DFT results

crystal	space group	theory	result
TaNb3Mo4	Pmmm	r2SCAN	bulk modulus 231 GPa
NaBa₄Bi₃O₁₂ (sodium barium bismuth oxide)	Im3̄m	r2SCAN	mean Bader charge (Na) 0.88 e; mean Bader charge (Ba) 1.62 e; mean Bader charge (Bi) 2.58 e; mean Bader charge (O) -1.26 e